We ran PET-OMat-S (machine-learned potential) on Zr<sub>2</sub>VCo<sub>2</sub>Cu (P-1) and found that its energy relative to the C2/m order is 0.122 meV/atom.
When CsCuTlBi (R3m) is calculated with MACE-MPA-0 (machine-learned potential) (remark: without LO-TO splitting), the top optical phonon is 124 cm-1.
When Pb<sub>2</sub>HgZnSe<sub>4</sub> (Pmmm) is calculated with MACE-MPA-0 (machine-learned potential), the volume is 26.4 Å³/atom.
We ran DFT (LDA) on L1₁-ordered PtCu and found that its volume is 13.1 Å³/atom.
When AlGaPbBr<sub>6</sub> (R3) (+1% uniaxial strain parallel to [11-20]) is calculated with SevenNet-0+D3(BJ) (machine-learned potential), the energy relative to the unstrained cell is -0.085 meV/atom and the uniaxial stress, positive in tension is -0.021 GPa.
We ran DFT-PBEsol on HfTaV2C4 (C2/m) (+4.5% uniaxial strain along [100], other dimensions held) (remark: doubtful: the average over energy may be far from the value at the Fermi level itself, and can even change the other way) and found that its density of states within about 0.2 eV of the Fermi level is 0.409 states/eV per atom.
When Sr<sub>2</sub>Pt<sub>3</sub>ZnGe<sub>4</sub> (P-4m2) is calculated with MS1, the density of states within about 0.2 eV of the Fermi level is 0.404 states/eV per atom.
When Li<sub>2</sub>CeN<sub>2</sub> (P-3m1) is calculated with TM, the hole mass (harmonic mean over directions) is 0.988 m_e.